Compound	Symmetry	Case	Functional	Remark	Result
NbCoPb	F-43m	(110) surface, 10.6 Å film	DFT (PBEsol)	-	electron affinity 4.30 eV
CoPt2Ni	Cmmm	-	AM05	-	density of states within about 0.4 eV of the Fermi level 1.319 states/eV per atom; spin polarisation near the Fermi level -46.20 %; largest spin moment on one atom 1.875 μB
HfTa2Nb2C5	Cm	(010) surface plane, slab thickness = 4.5 Å	DFT (PBEsol)	-	work function 3.32 eV
YNaOS	P3m1	-	SevenNet-0+D3(BJ) (machine-learned potential)	-	volume 24.9 Å³/atom
SrCaAsH	Pmmm	-	DFT (PBE)	-	volume 24.8 Å³/atom
HgZnSSe	R3m	(11-20) surface plane, slab thickness = 6.1 Å	DFT (PBEsol)	-	mean distance to the nearest neighbour 2.358 Å; distance between the film's outermost nuclei 4.465 Å; shortest distance between two atoms 2.251 Å
Li3NbS4	P-43m	As incorporated on the S sublattice (AsS), x_As = 6.25%	r2SCAN meta-GGA	-	lattice constant a 6.065 Å; mean distance from the doped site to its 4 nearest neighbours 2.699 Å
InCu3O2	R-3m	Pb incorporated on the Cu sublattice (PbCu), x_Pb = 16.7%	PW91	doubtful	density of states within about 0.4 eV of the Fermi level 0.219 states/eV per atom
Pt2Al3	P-3m1	neutral Al-on-Pt antisite (AlPt), supercell of 30 atoms	DFT (PBE)	-	density of states within about 0.4 eV of the Fermi level 0.189 states/eV per atom
ScTa2V	Pmm2	Nb substituting for Sc, 1 in 8	r2SCAN meta-GGA	-	density of states within about 0.4 eV of the Fermi level 1.143 states/eV per atom; spin polarisation near the Fermi level 1.45 %; net spin moment of the cell 16.18 μB; largest spin moment on one atom 2.120 μB
β-Ga2O3	C2/m	(100) surface plane, slab thickness = 11.9 Å	revPBE	doubtful: it includes the strain energy of another functional's geometry	surface energy 0.26 J/m2
Pt6SiGe2	P-6	-	DFT (PBE)	-	density 15.94 g/cm³; mean distance to the nearest neighbour 2.487 Å; lattice constant a 6.721 Å; lattice constant c 3.579 Å; mean distance from Ge to its 9 nearest neighbours 2.652 Å; mean distance from Si to its 9 nearest neighbours 2.588 Å
BiSbS3	Cm	freestanding sheet, 2 layers thick	HSE06+D3(BJ)	-	calculated smallest direct gap 1.068 eV
Cd2SSe	P3m1	(11-20) surface, 8.4 Å film	DFT (PBEsol)	-	calculated smallest direct gap 1.712 eV
Ca2Mg2CdCuS6	P31m	-	BLYP	-	volume 23.4 Å³/atom
ZrVF6	I4/mmm	neutral Zr-on-vanadium antisite (Zr_V), 32-atom supercell, elemental reference states	r2SCAN meta-GGA	-	defect formation energy 1.08 eV
Sr2CuO2I2	I4/mmm	freestanding sheet, 2 layers thick	PBE+D3(BJ)	-	cleavage energy 0.35 J/m2
Fe2SbAsS2	P-1	-	WC	-	mean electron mass 1.30 m_e
MgSiO3	Pnma	(001) surface plane, slab thickness = 7.2 Å	DFT (PBE)	-	surface energy 1.26 J/m2
ordered Sn0.1875Ge0.5625Si0.25	P3m1	-	GFN1-xTB (tight binding)	-	elastic constant C44 22.69 GPa
LiMg7	P-6m2	neutral Mg-on-Li antisite (MgLi), biaxial ε∥ = +0.5% on (0001), 48 atoms/cell	DFT-LDA	-	density of states within about 0.4 eV of the Fermi level 0.388 states/eV per atom
MoGeSi	I4mm	(110) surface plane, slab thickness = 11.5 Å	DFT (PBEsol)	-	work function 4.27 eV
zinc-blende Si0.5Ge0.5	-	neutral Si-on-Ge antisite (SiGe), supercell size: 32 atoms, chemical potential limit: Ge-rich	DFT (PBEsol)	-	defect formation energy -0.09 eV
VNiSi	F-43m	-	DFT (PBEsol)	-	bulk modulus 184 GPa
In4SnPb3	I-42m	-	DFT (PBEsol)	doubtful: the cell and its end members may not have kept one structure	energy of mixing from InSn and InPb in the I-4m2 structure -3.703 meV/atom
ordered Ba0.5Sr0.5Si2	P-3m1	-	DFT (PBE)	-	lattice constant a 4.031 Å; lattice constant c 10.47 Å
Co3Zn2O8	P6_3mc	neutral Zn-on-Co antisite (ZnCo), 26-atom supercell, elemental reference states	DFT (PBEsol)	-	defect formation energy 1.53 eV
WMoS2Se2	Pm	neutral S vacancy (VS) (site 2 of 4), 24-atom supercell, elemental reference states	DFT-LDA	doubtful: it includes the strain energy of another functional's geometry	defect formation energy 3.93 eV
HfCoSi	Imm2	under -0.75% of biaxial strain in the (110) plane (on the ordered crystal's own axes)	DFT (PBEsol)	-	largest spin moment on one atom 0.410 μB
LaNiSi	I41md	(100) surface, 10.5 Å film	r2SCAN meta-GGA	-	work function 3.34 eV
In2Ga2PSbAs2	C2	-	r2SCAN meta-GGA	doubtful: it includes the strain energy of another functional's geometry	energy of formation -0.35 eV/atom
TiMoN2	P-6m2	(11-20) surface plane, slab thickness = 4.3 Å	DFT (PBE)	-	work function 3.87 eV